| Crystal | Case | Functional | Remark | ⁷¹Ga quadrupole coupling C_Q (eQV_zz/h) [MHz] |
|---|---|---|---|---|
| InGaZnO₄ in the amorphous phase | Ga atom (bonded to 4 O; 3.32 Å from the defect) at an O vacancy (charge 0; the missing O was bonded to 1 In and 3 Zn; nearest metals Zn at 1.6 Å, Zn at 1.8 Å, In at 1.9 Å, Zn at 2.5 Å and Ga at 3.3 Å) | HSE06 on r2SCAN geometries | such values missed their lab check; a learned potential made the glass | 10.1 |